First-principles data

According to HSE, MgZnCdSe2Te (Cm) has an avg. distance from Zn to its 4 NNs of 2.539 Å and an avg. distance from Cd to its 4 NNs of 2.701 Å.
According to HSE, Al1 O4 Ta1 (F4̄3m) (on the lattice of AlVO4) has a wavenumber of the lowest-lying optical phonon at the Brillouin zone centre (negative if imaginary) of -223.8 cm-1.
According to vdW-DF3-opt1, F6 Mg1 Na2 Zn1 (Fm3̄m) has an average volume per atom of 12.3 Å^3/atom.
At the vdW-DF-cx level, Mg3 O4 Sr1 (Cmmm) (remark: doubtful: it includes the strain energy of another functional's geometry) shows a formation enthalpy of -2.80 eV/atom.
At the GGA-PBEsol level, P1 Pt1 Sc1 (F4̄3m) shows a G_VRH of 48.96 GPa, a Hill-averaged Young's modulus of 131.8 GPa, a c11 of 188.3 GPa, a c12 of 120.0 GPa and a c44 of 62.32 GPa.
According to r2SCAN+D3(BJ), Re1 S3 Se1 V1 (P3m1) has a computed E_gap of 0.00 eV.
At the HSE level, Cd1 S1 Se1 Zn1 (P3m1) (-1.6% biaxial strain in the (0001) plane) shows a wavenumber of the lowest-lying optical phonon at the Brillouin zone centre (negative if imaginary) of 26.80 cm-1.
According to r²SCAN, La4 O12 Ti3 (R3̄) (remark: without LO-TO splitting) has an ω_max(Γ) of 756 cm-1.
According to GGA-PBEsol, As2 La6 P1 Sb3 (C2/m) has a formation enthalpy of -1.38 eV/atom.
At the BLYP level, Ge4 Si3 Sn1 (R3m) shows a formation enthalpy of 0.08 eV/atom.
According to r²SCAN, In1 Lu5 O12 W1 (P1) (remark: without LO-TO splitting) has an ω_max(Γ) of 818 cm-1.
At the r2SCAN+SOC level, In4 Ir1 Pd3 (P4/mmm) shows a formation enthalpy of -0.45 eV/atom.
At the r²SCAN level, GaAlO3 (R32) shows a formation enthalpy of -2.68 eV/atom.
At the LDA level, Ga1 Na1 O4 Si1 (I4̄) shows a harmonic mean of the directional hole effective masses of 2.658 mₑ.
At the HSE level, Al2 C2 Ca1 (P3̄m1) (at 2 GPa) shows a computed E_gap of 1.62 eV.
At the PBEsol0 level, Cd4 S5 Zn1 (R3m) shows a computed direct band gap of 2.758 eV.
At the GGA-PBEsol level, Zr4Si3GeTe2Se2 (Fmm2) shows a transverse sound velocity vt of the polycrystalline aggregate of 3.177 km/s and an elastic Debye temperature θD of 387.6 K.
According to GGA-PBEsol, Na3 Nb1 Se4 (I4̄3m) has a wavenumber of the lowest-lying optical phonon at the Brillouin zone centre (negative if imaginary) of 67.80 cm-1 and a double refraction (ne − no) of 0.000.
According to GGA-PBEsol, Zn2HgPI3 (Pm) has a formation enthalpy of -0.49 eV/atom.
At the SevenNet-l3i5 (machine-learned potential) level, Ag1 In3 Rh2 (P4/mmm) (remark: without LO-TO splitting) shows an ω_max(Γ) of 168 cm-1.
According to MS1, Hf1 O4 Zn2 (Pbam) has an electron effective mass m* of 0.31 mₑ.
At the PET-MAD-S 1.6 (machine-learned potential) level, AgGaPH (P3m1) shows a wavenumber of the lowest-lying optical phonon at the Brillouin zone centre (negative if imaginary) of -73.67 cm-1.
At the GGA-PBEsol level, S3 Se1 Sn4 (Cm) shows a highest Gamma-point phonon wavenumber of the calculated cell of 280.8 cm-1 and a mixing energy relative to SnS and SnSe in the I4/m structure of 3.219 meV per atom.
According to r²SCAN, Al3 As5 B2 (Imm2) (remark: without LO-TO splitting) has an ω_max(Γ) of 599 cm-1.
At the HSE level, KRbSr2Bi2 (P4mm) shows a computed E_gap of 1.14 eV.
At the GGA-PBEsol level, Ga1 Ge1 Si6 (R3) shows a density of electronic states g(E) within roughly 0.2 eV on either side of the Fermi level of 0.199 states/eV per atom.
At the TM level, Sr2TaO4 (I4/mmm) (at 2 GPa) shows a computed E_gap of 0.00 eV.
At the GGA-PBEsol level, As1 B4 N3 (P3m1) (+2.4% biaxial strain in the (0001) plane) shows an electrical resistivity at 300 K of 57.9 micro-ohm cm.
According to HSE, Hf2 La2 O7 (C2/m) has an average volume per atom of 18.0 Å^3/atom.
According to SevenNet-l3i5 (machine-learned potential), Sn2SiGe3 (Imm2) has a bulk modulus K of 58 GPa.
At the SOGGA level, Ba2 S1 Te1 (R3̄m) shows an average volume per atom of 36.0 Å^3/atom.
According to HSE, D019 Mn₃Ge (-2.25% uniaxial strain along [0001], other dimensions held) has a wavenumber of the lowest-lying optical phonon at the Brillouin zone centre (negative if imaginary) of 94.10 cm-1.